Calculated properties

compound  case  method  remark  result
m-HfO2  Sc_Hf–Cu_i center, charge +1, spin 1/2, about C1 symmetry, nucleus: Hf with 7 O at 2.04 to 2.27 Å, 3.76 Å from the atom with the most spin  HSE06 hybrid DFT  hardly checked against measurements for such a metal; the isotropic part lacks core polarization  isotropic component of the ¹⁷⁷Hf hyperfine tensor 3.00 MHz; axial part (A∥ − A_iso)/2 of the ¹⁷⁷Hf hyperfine tensor 0.71 MHz
a-HfO2/a-InGaZnO4 stack  O atom (bonded to 1 H at 1.00 Å and 3 Hf at 2.15 to 2.29 Å; bonded to the added H; 3.5 Å into the amorphous HfO2 from the interface) at an O vacancy with added H (charge +3; 2.7 Å into the amorphous HfO2 from the interface) in a stack  r2SCAN ΔSCF on HSE06 geometries  atoms' shifts narrowly missed their lab check; one small model of the interface; includes a wider rearrangement of the stack; atoms move off their sites; the passivant doesn't stay bonded at the defect  ΔE_B(O 1s) referenced to the average line position inside the a-HfO2 layer without the defect 1.68 eV